crystal & space group & system & functional & remark & result & experiment \\
\hline
tetragonal MgTaPt₂ & #123 & - & DFT-r2SCAN & - & energy of formation -0.80 eV/atom & - \\
ilmenite-type MnNiO3 & R-3 & -3% biaxial strain in the (0001) plane & DFT-r2SCAN & - & net moment 0.20 μB/atom & unstrained MnNiO3 (R-3): saturation moment per atom 0.152 μB (0 K) \\
tetragonal ScRh₂Cu & #123 & - & DFT-r2SCAN & - & energy of formation -0.57 eV/atom & - \\
trigonal Ga₃Al₃P₅As & #156 & - & DFT-PBEsol & - & elastic constant C13 39.30 GPa; elastic constant C33 176.0 GPa; elastic constant C44 37.28 GPa; Poisson's ratio (Hill average) 0.264; Vickers hardness (empirical estimate) 7.006 GPa; longitudinal speed of sound in a polycrystal 6.448 km/s & - \\
monoclinic CsRbH₂S₂ & #6 & -0.75% biaxial strain parallel to (100) & DFT-HSE06 & - & volume 29.5 Å³/atom & - \\
tetragonal RuTiAl & #107 & - & DFT (LDA) & doubtful: it includes the strain energy of another functional's geometry & energy of mixing from RuAl2 and RuTi2 in the I4/mmm structure 11.48 meV/atom & - \\
orthorhombic GaAl₂P₃ & #71 & - & GFN1-xTB (tight binding) & - & lowest optical phonon at the zone centre (negative if imaginary) 104.1 cm⁻¹ & - \\
Mg3Pt2Au & P4/mmm & +1.5% biaxial strain in the (110) plane, other dimensions held & DFT-HSE06 & - & calculated band gap 0.00 eV & - \\